Simulation summary

crystal & symmetry & system & functional & remark & result \\
\hline
indium(III) arsenide & #216 & vacancy-type Frank partial dislocation, Burgers vector b = 1/3⟨111⟩, dislocation line ∥ ⟨110⟩, stacking fault plane (111), most stable core found, periodic dipole array, core–core distance 16 Å & r2SCAN & not checked against measurements; the cell has little or no gap, so it may not be converged & smallest bond angle (at the In core) 88 degrees; largest bond angle (at the In core) 145 degrees \\
an isolated pair of neutral In and I atoms & - & lowest electronic state found, the interaction energy over the bare nuclei's repulsion & scalar-relativistic r²SCAN & not checked against measurements & screening function (1.4 Å apart) 0.00204; screening function (1.5 Å apart) 0.00145; screening function (1.6 Å apart) 0.00102; screening function (1.8 Å apart) 0.000449; screening function (2 Å apart) 0.000115; screening function (2.2 Å apart) -7.99e-05 \\
C49 hafnium disilicide & - & - & r²SCAN + SOC & not checked against measurements & Fermi surface area summed over both spins 13.6 Å⁻²; mean Fermi velocity 6.91 ×10⁵ m/s; density of states at the Fermi level 0.218 states/(eV atom) \\
gas-phase bond fission of C2H5Br yielding CH2BrCH2 + H & - & parent molecule: bromoethane & r²SCAN-D4//ωB97X-D3(BJ) & not checked against measurements & bond dissociation energy at 0 K 3.97 eV \\
gas-phase reaction SiHMe(OEt)2 + H2O → SiMe(OH)(OEt)2 + H2 & - & - & ωB97M(2)//PBE0-D3(BJ) & - & reaction enthalpy at 298 K -107.3 kJ/mol \\
IGZO & #160 & Fe-for-Ga substitution (FeGa), ordered configuration, charge state 0, spin S = 5/2, n_def = 1 × 10²⁰ cm⁻³ & HSE06 (partly with r²SCAN force constants) + T-matrix and Boltzmann transport & the same calculation in r2SCAN missed its lab check; leaves out scattering by the defect's spin or reorientation; the real, disordered material conducts heat much less well & mean phonon-defect scattering rate from the mass change alone (0.5 THz) 0.00021 ns⁻¹; mean phonon-defect scattering rate from the mass change alone (1 THz) 0.0032 ns⁻¹; mean phonon-defect scattering rate from the mass change alone (1.5 THz) 0.017 ns⁻¹; mean phonon-defect scattering rate from the mass change alone (2 THz) 0.050 ns⁻¹; mean phonon-defect scattering rate from the mass change alone (3 THz) 0.082 ns⁻¹; mean phonon-defect scattering rate from the mass change alone (4 THz) 0.56 ns⁻¹ \\
titanium monosilicide & #62 & substitutional Si on the Ti sublattice paired with a single Ti vacancy & r²SCAN + transition-state theory with r²SCAN vibrations & this method missed its lab check on diffusion in compounds; its lowest form is 2 × Ti vacancy plus Si interstitial; a lower path may exist; uses lower magnetic states in which it wasn't relaxed & log10 of the defect's own diffusion coefficient in cm²/s at 300 °C (along c) -25.9 \\
bare RuAl(110) & - & Br atom (bonded to 2 Ru of the surface) of adsorbed atomic Br, coverage 1.00 per nm² & RPBE ΔSCF on r²SCAN+rVV10 geometries & not checked against measurements & core-level Br 3d5/2 binding-energy shift (relative to Br bonded to H in gaseous HBr, after adding the adsorbate-free surface's work function) -3.81 eV \\